DFT results

## Hf2Zr2S5Te3 in P1, No. 1, neutral antisite Te on the S sublattice (site 4 of 5), cell size N_atoms = 24
r2SCAN+rVV10+SOC results
density of states within about 0.4 eV of the Fermi level: 0.154 states/eV per atom